aqueous [Sr(C5H7O2)(OH)(H2O)5], distorted dodecahedral, singlet, ligand bound by 2 carbonyl O; ligand, in any protonation state: acetylacetonate
functional: B3LYP-D4/C-PCM with no outer waters
highest ν$_{harm}$: 3849 1/cm

[Co(C$_{2}$H$_{3}$O$_{2}$)(OH)(H$_{2}$O)$_{4}$]⁺ in aqueous solution, octahedral, singlet, ligand bound by 1 carboxyl O; ligand, in any protonation state: acetate
functional: B3LYP-D4/C-PCM with no outer waters
highest ν$_{harm}$: 3799 1/cm

neutral complex [Co(C$_{3}$H$_{2}$O$_{4}$)(OH)(H$_{2}$O)$_{3}$] in water, octahedral, singlet, ligand bound by 2 carboxyl O; ligand, in any protonation state: malonate
functional: B3LYP-D4/C-PCM with no outer waters
highest ν$_{harm}$: 3797 1/cm

neutral complex [NbO(C$_{2}$H$_{4}$NO$_{2}$)(C$_{2}$H$_{5}$NO$_{2}$)(OH)$_{2}$] in water, distorted octahedral, singlet, ligand bound by 1 amine N and 2 carboxyl O, protonated at amine N; ligand, in any protonation state: glycinate
functional: B3LYP-D4/C-PCM with no outer waters
highest ν$_{harm}$: 3797 1/cm

[Rh(C$_{3}$H$_{4}$N$_{2}$)(H$_{2}$O)$_{5}$]³⁺(aq), octahedral, singlet, ligand bound by 1 ring N, protonated at ring N; ligand, in any protonation state: pyrazole
functional: B3LYP-D4/C-PCM with no outer waters
highest ν$_{harm}$: 3773 1/cm

aqueous [Mo(C6H4O2)(OH)2(H2O)2], distorted octahedral, triplet, ligand bound by 2 phenolic O; ligand, in any protonation state: catecholate
functional: B3LYP-D4/C-PCM with no outer waters
highest ν$_{harm}$: 3825 1/cm

[Rh(NH$_{3}$)$_{2}$(H$_{2}$O)$_{4}$]³⁺(aq), octahedral, singlet
functional: B3LYP-D4/C-PCM with no outer waters
highest ν$_{harm}$: 3778 1/cm